| formula | space group | case | functional | result | observed |
|---|---|---|---|---|---|
| Mg3SeTe2 | P-6m2 | - | GGA-PBE | formation energy -0.86 eV per atom | - |
| GaCoZnO₄ | No. 74 | - | PBE+U | highest spin moment of any atom 0.000 μB | - |
| NiAs-type CrSb | - | +2.4% equibiaxial strain in (101̄0) | WC | electronic density of states near the Fermi level (within about 0.2 eV) 0.525 states/eV per atom; mean Fermi velocity ⟨v_F⟩ 4.864 10⁵ m/s; spin polarization P close to the Fermi level 33.98 %; highest spin moment of any atom 3.054 μB | unstrained CrSb (P63/mmc): ordered moment 2.84 μB (for Cr, 290 K) |
| SnRuSr₂O₆ | No. 87 | uniaxial strain ∥ [110]: +3% | MACE-MPA-0 (machine-learned potential) | mean atomic volume 13.4 A^3/atom | - |